Computed values

r2SCAN gives a Co_Ni center in SrCuNiP₂ in I4̄m2 (1 out of 5) a density of states within about 0.4 eV of the Fermi energy of 0.377 states/eV per atom.
PBEsol predicts that an Au_Ru center (site 4 of 6) in MoRu₆Co₃ in P3m1 (4.17% Au substitution) has a density of states within about 0.4 eV of the Fermi energy of 1.063 states/eV per atom, a DOS spin polarization near EF of -7.88 %, a total spin magnetic moment of the cell of 14.45 μ_B and a maximum local spin moment of 1.447 μ_B.